Computed values

| Formula | Symmetry | System | Theory | Result |
|---|---|---|---|---|
| cubic SiSr$_{2}$ | Fm$\bar{3}$m, #225 | temperature: 900, bands: hse06, carriers: electrons, doping: 19 | strained cells' levels (r2SCAN, without spin-orbit coupling) | electron DP constant 3.4 eV |
| zircon-type GdO$_{4}$V | - | - | Boltzmann equation in r2SCAN+U | relative contribution of phonon coherences to the lattice thermal conductivity at 300 K (BTE, r2SCAN+U) 4.37 %; mean relative phonon linewidth at 300 K (BTE, r2SCAN+U) 1.96 % |